Simulation summary

compound & system & functional & remark & result \\
\hline
wurtzite ZnO with Sc on 12.5% of the cation sites and compensating vacancies on 6.25% of the cation sites & stress-free, one quasi-random Zn39Sc6O48 cell, single domain & r²SCAN & not checked against measurements & C11 175 GPa; C12 109 GPa; C13 91 GPa; C33 147 GPa; C44 36 GPa \\
amorphous mixed oxide of indium, gallium and zinc in the atomic proportions 3:2:1 & O atom (bonded to 1 In and 2 Ga; to 2 In and 2 Ga without the defect; 2.40 Å from the defect) at an O vacancy (charge +2; the missing O was bonded to 3 In and 1 Ga; nearest metals In at 2.3 Å, In at 2.4 Å, Ga at 2.4 Å, In at 2.5 Å and Ga at 3.7 Å) & LAK on r2SCAN geometries & such values missed their lab check; a learned potential made the glass & C_Q(¹⁷O) 3.62 MHz \\
reaction MoO2(acac)2* → MoO2(CH3C(O)CC(CH3)O)(acac)* + H* on Mo(110) precovered with 24.0 B per nm² & 1.75 nm² cell, acac: acetylacetonate & rev-vdW-DF2 & this method missed its lab check on clean surfaces' barriers; a ligand has nearly left the adsorbed molecule; the barrier may be too high, as the path starts above the reactants' lowest state; the search may have missed a lower arrangement of the layer & transition-state energy relative to the adsorbed reactant 1.79 eV \\
monoclinic-phase HfO$_2$ ($\bar{1}$11), bare prior to replacing O with 2 F (10.7 per square nanometre) & recoil ejection of HfF5 from the surface, HfF$_5$ kicked as a unit along the outward surface normal, shared ligands included, bound by 2 Hf-F and 3 F-Hf bonds, Hf 1.89 Å below the topmost atom, 1.31 nm² supercell, T = 0 K & r2SCAN molecular dynamics & not checked against measurements & est. post-escape outward K.E. of HfF$_4$ (recoil energy 9.723 eV) 1.74 eV; est. post-escape outward K.E. of HfF$_4$ (recoil energy 11.86 eV) 4.20 eV; est. post-escape outward K.E. of HfF$_4$ (recoil energy 19.76 eV) 11.86 eV \\